compound  system  method  remark  vacancy-hop activation energy relative to Ru self-diffusion (migration barrier difference minus binding energy) [eV]
boron in place of an ruthenium atom in amorphous Ru50Ta50  sample mean, one value per site  r2SCAN meta-GGA  this method missed its lab check; a learned potential made the glass; some hops differ from the host atom's; only 2 sites gave a value; sites were chosen for an easy hop of the host's atom  0.39
Rh on Ru's site in amorphous Ru50Ta50  mean over sites  r2SCAN meta-GGA  this method missed its lab check; a learned potential made the glass; only 2 sites gave a value; sites were chosen for an easy hop of the host's atom  -0.08
Mo on Ru's site in amorphous Ru80P20  mean over sites  RPBE on r²SCAN geometries  the same calculation in r2SCAN missed its lab check; a learned potential made the glass; sites were chosen for an easy hop of the host's atom  -0.35
copper in place of an ruthenium atom in amorphous Ru80P20  sample mean, one value per site  RPBE on r²SCAN geometries  the same calculation in r2SCAN missed its lab check; a learned potential made the glass; sites were chosen for an easy hop of the host's atom  -0.55